DFT results

Q: What does r²SCAN give for TaN (space group P-6m2) (WC-type structure, in shear on (11-22) along [-1-123], other stresses relaxed)?
A: The d(Ta–N) of the most stretched bond at shear strain γ = 17.5% is 2.331 angstrom, the d(Ta–N) of the most stretched bond at shear strain γ = 21% is 2.361 angstrom, the d(Ta–N) of the most stretched bond at shear strain γ = 24.5% is 2.391 angstrom, the d(Ta–N) of the most stretched bond at shear strain γ = 28% is 2.415 angstrom, the d(Ta–N) of the most stretched bond at shear strain γ = 29.8% is 2.431 angstrom and the d(Ta–N) of the most stretched bond at shear strain γ = 31.5% is 2.428 angstrom.